crystal & symmetry & case & functional & remark & result \\
\hline
reaction Mo((CH3)3CN)2(N(CH3)2)2* → Mo((CH3)3CN)2(CH3NCH2)(N(CH3)2)* + H* on Si-terminated tetragonal MoSi2(112) precovered with 3.6 I per nm² & - & A = 1.65 nm² & r²SCAN+rVV10//rev-vdW-DF2 & the same calculation in rev-vdW-DF2 missed its lab check on clean surfaces' barriers & transition-state energy relative to the adsorbed reactant 1.70 eV \\
amorphous SiO2 with one OH group to six Si (modelled as Si36O75H6) & - & one Cl2 molecule, at one cell's bottleneck, centred 2.2 Å from the nearest atom of the undisturbed glass, closest contact Cl to H 2.75 Å, at the transition state & r²SCAN+rVV10 & the glass is a bond-switching model & net molecular charge (Bader) 0.01 e; molecular bond length 1.976 Å; maximum displacement magnitude among the glass matrix atoms 0.99 Å; ΔE_strain of the amorphous host 0.59 eV \\
bare Al(111) & - & ordered monolayer of the phosphonic acid C11H26NO3P (R-PO(OH)2 → RPO3H* + ½ H2, R = 11-aminoundecyl), 4.84 molecules per nm², 1 per cell & optB88-vdW on rev-vdW-DF2 geometries & not checked against measurements; noisy by about 0.05 eV & bare-surface work function Φ_0 4.26 eV \\
c-BAs & - & interstitial N (N_i), q = +1 & r²SCAN + T-matrix & not checked against measurements; rough, as an atom is too loosely held to be harmonic & lowest-lying phonon scattering resonance frequency, phase-shift derived, sharp or broad 2.9 THz \\
single Ru adatom on 3% biaxially tensile-strained Pt(111) & - & - & transition-state theory on r²SCAN+rVV10 with PBEsol's prefactor & not checked against measurements; the slab's magnetism may be an artefact; the prefactor is assumed, and may be tenfold off & surface exchange rate per path for the adatom at 25 °C 0.016 s⁻¹; surface exchange rate per path for the adatom at 100 °C 13 s⁻¹; surface exchange rate per path for the adatom at 250 °C 26000 s⁻¹; surface exchange rate per path for the adatom at 400 °C 1.8e+06 s⁻¹ \\
diffusion of the pair of substitutional Mn and a vacancy on Al sites along the Σ5 (310)[001] symmetric tilt grain boundary in L12 Al3Sc & - & - & r2SCAN meta-GGA & not checked against measurements & migration activation energy E_a,m parallel to [001] 1.83 eV; migration activation energy E_a,m parallel to [1-30] 3.47 eV; minimum migration barrier over directions, relative to the bulk value 0.65 eV; migration barrier in the easiest direction minus the bulk's, plus the segregation energy -1.56 eV \\
surface reaction SiH3CH3_ad → SiH2CH3_ad + H_ad on Si-terminated NbSi2(10-12) in the presence of 9.1 coadsorbed Cl per nm² & - & A = 1.53 nm² & RPBE//rev-vdW-DF2 & the layer has a lower arrangement that the search missed; the surface itself rearranges; the layer rearranges into a higher form than its reference, and a lower one may exist; the search may have missed a lower arrangement of the layer; may include a further rebuilding of the surface; the barrier may be far too high, as the top wasn't joined to the reactant; getting through the layer probably has a higher barrier; no saddle, as the path falls straight to the products & energy of the highest point on the proposed path relative to the gas-phase reactant 1.07 eV \\
ferroelectric Pca2_1 HfO2(111) film sandwiched between Ru(0001) electrodes under short-circuit conditions & - & 6 cation planes thick, hcp Ru strained to fit the film, abrupt single-domain model, polarization counted from cubic fluorite, with 1/2 O removed and 1/2 N added for each outermost cation at its top interface, polarized away from the top interface, at the interface that the polarization points toward & r²SCAN+rVV10 & not checked against measurements & O(film)–Ru(electrode) contacts per unit interface area 6.7 per nm²; closest O(film)···Ru(electrode) contact 2.05 Å; mean contact distance d(O_film–Ru_electrode) 2.10 Å; Hf(film)–Ru(electrode) contacts per unit interface area 31.2 per nm²; closest Hf(film)···Ru(electrode) contact 2.94 Å; mean contact distance d(Hf_film–Ru_electrode) 3.34 Å \\
the gas-phase ligand exchange TiH3F + AlH3 → TiH4 + AlH2F & - & - & ωB97X-D3(BJ) & - & Δ_rS(298 K, 1 bar) 0.2 J/(mol K); reaction zero-point energy change ΔE_ZPE -1.7 kJ/mol \\
bare (001) surface of the monoclinic polymorph of ZrO2 & - & ordered monolayer of the alcohol C18H38O (R-OH → RO* + H*, R = octadecyl, H* on a surface anion), areal density 3.73 nm⁻², 1-molecule supercell & r²SCAN+rVV10 on rev-vdW-DF2 geometries & not checked against measurements; the surface may rebuild to a lower form & SAM formation energy per molecule vs the unfunctionalized surface and gas-phase precursor (negative if exothermic) -3.62 eV \\
a rearranged form of bare C54-TiSi2(001), after adsorbing 5.1 N per nm² & - & 1.57 nm² cell & RPBE//r²SCAN+rVV10 & a rebuilt layer, which a real surface needn't reach & Φ 4.31 eV; modification-induced work function change, ΔΦ 0.01 eV \\
ordered Ga0.875Al0.125As & F-43m & Cd incorporated on the Ga sublattice (Cd_Ga), ordered alloy, 24g site, 4 As neighbours at a mean 2.46 Å & r²SCAN with HSE06 band edges & this method missed its lab check & most positive thermodynamically stable charge state 0.00 e; lowest thermodynamically stable charge state -1 e \\
gas-phase formation of BBr2OOH and HBr from BBr3 and H2O2 by protonolysis & - & - & CCSD(T)//ωB97X-D3(BJ) & - & H(products) − H(reactants) at 298 K -58.4 kJ/mol \\
hydroxylated monoclinic HfO2(001), with 7.6 bridging OH per nm² & - & N atom (in C8H26N4Zr; bonded to H, 2 C and Zr; donating an H bond to O; one of 2 alike) of reacted Zr(NMe2)4 (turned into C8H26N4Zr (with H2 from the slab, on O)), coverage 0.95 per nm² & r²SCAN ΔSCF on r²SCAN+rVV10 geometries & its lab check passed, but had no case like this; other products may be lower & N 1s core-level binding energy (CLBE, from the surface's pre-adsorption vacuum level, aligned to one measured peak) 404.53 eV \\
alpha-Al2O3 & R-3c & Hf on Al's site next to interstitial O, charge -1, C1 symmetry & r2SCAN meta-GGA & - & mean O–Al distance over 2 neighbors of the defect O atom in a 80-site cell with one k-point 1.898 Å; net integrated spin magnetization 0 Bohr magnetons \\
F penetration into TiSi(210) (Si/Ti termination) & - & axes b < c < a, 1.0 F atoms/nm², from its most stable site up to 2.15 Å deep to that 2.15 to 4.3 Å deep & r²SCAN+rVV10 on rescaled rev-vdW-DF2 geometries & not checked against measurements; a host atom moved far off its site; the saddle leads to a state with a displaced host atom & overall electronic energy barrier (w/o ZPVE) 1.15 eV \\
wurtzite ZnO & P63mc & Pd migration by the interstitial mechanism, path: the lowest for long-range travel, charge 0 & HSE06 hybrid DFT & a rival form or path lies close; not checked against measurements & lowest eigenvalue of the saddle-point elastic dipole tensor relative to the orientation-averaged ground state (positive for lattice expansion) -1.4 eV; intermediate principal component of the activation elastic dipole, saddle point minus orientation-averaged ground state (positive if it expands the crystal) 0.4 eV; largest eigenvalue of ΔP_ij = P_ij(saddle) − ⟨P_ij(ground state)⟩ averaged over orientations (positive for lattice expansion) 1.4 eV \\
2H-WSe2 & P63/mmc & N on Se's site next to Re on W's site, 2H polytype, at the measured lattice, charge 0, Cs symmetry, local vibrational mode: the 3rd highest of 4, mainly a stretch of Re-N & r2SCAN meta-GGA & - & harmonic wavenumber shift Δν for ¹⁵N-for-¹⁴N substitution at the defect's nitrogen atom -18.0 1/cm \\
planar-constrained hexagonal h-ZnO doped with Ce on 2.08% of cation sites and charge-balanced by 2.08% cation vacancies & - & fully relaxed, single Zn46CeO48 SQS & r²SCAN+rVV10 & - & volume per cation 22.43 Å³; c-to-a ratio 1.307 \\
nickel interstitial in amorphous HfSiO4 & - & net charge -1, Fermi energy at midgap, cell average over ground-state sites & DD-PBE0 on r²SCAN geometries & not checked against measurements; a learned potential made the glass; this method may prefer other sites & solution energy relative to a free Ni atom 0.43 eV \\
zircon-type ZrSiO4 & - & Al incorporated on the Si sublattice (Al_Si), spin magnetic moments of 2 and 1 μB in charge states +1 and 0, respectively & HSE06 hybrid DFT & the same atoms are lower as another defect; from an extrapolated curve; such barriers missed their lab check, and real ones can be far lower & classical activation energy for hole capture at charge 0, from the CC diagram 0.17 eV; E_b (Marcus), hole capture, q = 0 0.15 eV \\
the product complex of the gas-phase protolysis Al(CH3CH(CH3)O)(CH3)2 + HBr → Al(CH3)2Br + CH3CH(CH3)OH & - & singlet & ωB97X-D3(BJ) & - & Al–O distance (bond broken in the reaction) 1.95 Å; bond order (Mayer) of the Al–O bond broken on going from reactants to products 0.49; H–Br distance (bond broken in the reaction) 3.62 Å; bond order (Mayer) of the H–Br bond broken on going from reactants to products 0.00; distance between the Al and Br atoms that become bonded in the reaction 2.33 Å; Al-Br Mayer bond order (bond formed by the reaction) 0.96 \\
4H-SiC & - & Au incorporated on the Si sublattice (Au_Si), 4H polytype, charge -1, spin 1, on the hexagonal site of Si, about Cs symmetry, nucleus: Si with 4 C at 1.83 to 1.89 Å, 3.16 Å from the atom with the most spin, mean of 2 alike & HSE06 hybrid DFT & the ground state is unsure & ∫(ρ↑ − ρ↓) dV over the atom's Voronoi cell 0.003 electrons; N_s↑ − N_s↓ in the atom's PAW sphere -0.002 electrons; atomic p spin population ρ_p (PAW sphere) -0.004 electrons; d-orbital spin population in the atom's PAW sphere 0.006 electrons \\
surface reaction cyclo[C(CH3)(NCH3)N(CH3)Si](a) → SiC(CH3)(NCH3)2(a) on the Co(0001) facet & - & - & harmonic transition-state theory on rev-vdW-DF2 & this method missed its lab check on barriers; an earlier saddle may be higher; only an estimate, as no saddle converged & log10(k_f/s⁻¹) at 200 °C 5.3; log10(k_f/s⁻¹) at 300 °C 6.6; log10(k_f/s⁻¹) at 400 °C 7.6; common logarithm of the rate constant of the back reaction in s⁻¹ at 300 °C 10.9 \\
beta-Ga2O3 & C2/m & Ca on Ga's site next to In on Ga's site, charge 0, spin 1/2, on the Ga site with 6 O at a mean 2.00 Å and the Ga site with 6 O at a mean 2.00 Å, about C1 symmetry, nucleus: In with 6 O at 2.08 to 2.21 Å, part of the defect, 5.03 Å from the atom with the most spin & PBEsol on HSE06 geometries & - & indium-115 quadrupole coupling constant eQV_zz/h 133 MHz; ∫(ρ↑ − ρ↓) dV over the atom's Voronoi cell 0.000 electrons \\
second transition state for W–O bond cleavage in WO2(OH)-OWO2OH (WO3 cluster model) by HF in aqueous solution & - & 4 further explicit waters, etchant at 1 mol/L, a path on which the metal first binds the new group; at this point: W-O breaks & B3LYP-D4/C-PCM & - & interatomic distance r(W-O) for the bond to the departing group 3.251 Å; absolute value of the imaginary frequency 55 1/cm \\
rock salt-type AlN:Mg,W (25% Mg, 8.33% W, relative to all cations) & - & fully relaxed, single Al32Mg12W4N48 SQS & r²SCAN+rVV10 & - & mean Al charge state from Bader partitioning, positive for electron loss 2.53 e; mean Mg charge state from Bader partitioning, positive for electron loss 1.72 e; mean W charge state from Bader partitioning, positive for electron loss 2.64 e; mean N charge state from Bader partitioning, positive for electron loss -2.34 e \\
SiH3CH3 adsorbed on a MnP-type RhSi(011) slab (axes b < a < c), Si-terminated and precovered with 12.6 Si per nm² & - & A = 1.58 nm² & r²SCAN+rVV10//rev-vdW-DF2 & the same calculation in rev-vdW-DF2 missed its lab check on clean surfaces; the search may have missed a lower arrangement of the layer & energy of adsorption (negative = exothermic) -0.34 eV \\
C1 N4 Si2 & Aea2 & W incorporated on the C sublattice (W_C) & HSE06 hybrid DFT & a further charge may be stable & most positive thermodynamically stable charge state 2 e \\
Ni1 Si2 & Fm-3m & copper impurity atoms dissolved, rich limits from the elemental reference phases or the onset of spontaneous vacancy formation, neglecting secondary compound phases & RPBE on r²SCAN geometries & the same calculation in r2SCAN missed its lab check & Q (V_Si mechanism, equilibrium, Ni-rich, from the most stable site) 1.63 eV; equilibrium activation energy for diffusion by the Si vacancy mechanism, relative to its most stable site (Si-rich limit) 2.10 eV \\
reaction WBr5(g) + 5/2 chd(g) → W(s) + 5/2 C6H6(g) + 5 HBr(g) & - & chd: 1,3-cyclohexadiene & ωB97M(2) with measured sublimation enthalpies & the same calculation in ωB97M-V missed its lab check & ΔH_298K for the reaction 0.03 eV \\
amorphous InGaZnO4 generated with a cooling rate of 3 K/ps & - & O atom (bonded to 1 Ga and 2 Zn; to 1 Ga and 3 Zn without the defect; 2.53 Å from the defect) at an O vacancy (charge +2; the missing O was bonded to 1 Ga and 2 Zn; nearest metals Zn at 2.2 Å, Ga at 2.7 Å, Zn at 2.8 Å, Zn at 3.0 Å and Ga at 3.5 Å) & r2SCAN meta-GGA & such values missed their lab check; a learned potential made the glass; includes a lasting rearrangement of the glass & nuclear quadrupole coupling constant C_Q of ¹⁷O 5.46 MHz; EFG tensor asymmetry 0.58 \\